First-principles data

Within r²SCAN+rVV10, C2/m TaSb2(001) on Pm-3m SrTiO3(100) is found to have a shortest nearest-neighbour distance across the interface of 2.05 Å and an interfacial dipole energy of 0.00 eV.
RhF3(10-14) covered by PdTe(10-10) was studied in r²SCAN+rVV10, where its shortest nearest-neighbour distance across the interface equals 2.27 Å and its interfacial dipole energy equals -2.31 eV.